Simulation summary

SiGe in Imm2, Bi_Ge center, 1-in-16 replacement
functional: DFT (r2SCAN)
remark: doubtful: it includes the strain energy of another functional's geometry
substitutional energy: 1.4 eV